We ran dielectric-dependent r²SCAN hybrid on r²SCAN geometries on In_Si at the perfect screw dislocation in Si (elemental silicon) in Fd-3m, cubic (Burgers vector 1/2⟨110⟩, line along ⟨110⟩, core structure: glide set, reconstructed with a double period, one defect per 15.4 Å of line) (remark: the same calculation in r2SCAN missed its lab check) and found that its binding energy to the dislocation in charge state -1 (positive = attractive) is 0.53 eV.
When In_Al at an a-type edge threading dislocation in AlN (aluminium nitride) in P63mc, hexagonal (Burgers vector 1/3⟨11-20⟩, line along [0001], glide plane (1-100), core structure: 4 ring, one defect per 10.0 Å of line) is calculated with dielectric-dependent r²SCAN hybrid on r²SCAN geometries (remark: the same calculation in r2SCAN missed its lab check in Si; the clean core has a lower form, which was corrected for), the binding energy to the dislocation in charge state 0 (positive = attractive) is 1.93 eV.
When the V_As defect at the 90° Shockley partial with Ga core in GaAs (gallium monoarsenide) in F-43m, cubic (Burgers vector 1/6⟨112⟩, line along ⟨110⟩, glide plane (111), core structure: glide set, with the double-period reconstruction, one defect per 16.0 Å of line) is calculated with HSE06 on r²SCAN geometries (remark: the same calculation in r2SCAN missed its lab check in Si; includes the potential of a charged line, which depends on the cell), the binding energy to the dislocation in charge state +1 (positive = attractive) is 1.68 eV and the binding energy to the dislocation in charge state -1 (positive = attractive) is 1.27 eV.
We ran r²SCAN on PBEsol geometries on substitutional Ar (Rh site) at the 1/2⟨110⟩ dislocation of 60° character in Rh (elemental rhodium) in Fm-3m, cubic (b = 1/2⟨110⟩, line direction ⟨110⟩, slip plane (111), defect spacing of 8.0 Å along the line) (remark: this method missed its lab check in other metals; relaxed with another moment than this method's) and found that its defect–dislocation interaction energy, with attraction counted as positive is 1.45 eV.
When substitutional Be on the In site at the In-core 90° Shockley partial in InP (indium monophosphide) in F-43m, cubic (Burgers vector 1/6⟨112⟩, line along ⟨110⟩, glide plane (111), core structure: glide set, with the double-period reconstruction, one defect per 16.7 Å of line) is calculated with DFT (r2SCAN) (remark: this method missed its lab check in Si; includes the potential of a charged line, which depends on the cell), the defect–dislocation binding energy (>0 attractive), Fermi level 64% up the band gap, core charge +1, bulk charge -1 is 0.64 eV and the binding energy to the dislocation in charge state -1 (positive = attractive) is -0.07 eV.
We ran HSE06 on r²SCAN geometries on C substituting for Ge at the 90° Shockley partial in Ge (germanium) in Fd-3m, cubic (Burgers vector 1/6⟨112⟩, line along ⟨110⟩, glide plane (111), core structure: glide set, with the double-period reconstruction, one defect per 16.1 Å of line) (remark: the same calculation in r2SCAN missed its lab check in Si; an electronic state is unsure) and found that its binding energy to the dislocation in charge state 0 (positive = attractive) is 0.83 eV.
We ran DFT (PBEsol) on Bi on Ir's site at the 1/2⟨110⟩ 60° dislocation in Ir in Fm-3m (Burgers vector 1/2⟨110⟩, line along ⟨110⟩, glide plane (111), one defect per 8.1 Å of line) (remark: the same calculation in r2SCAN missed its lab check in other metals) and found that its defect–dislocation interaction energy, with attraction counted as positive is 1.83 eV.
We ran DFT (PBEsol) on interstitial S at the dislocation whose line lies at 60° to its 1/2⟨110⟩ Burgers vector in Cu (copper) in Fm-3m, cubic (b = 1/2⟨110⟩, line direction ⟨110⟩, slip plane (111), defect spacing of 7.6 Å along the line) (remark: the same calculation in r2SCAN missed its lab check) and found that its defect–dislocation interaction energy, with attraction counted as positive is 1.48 eV.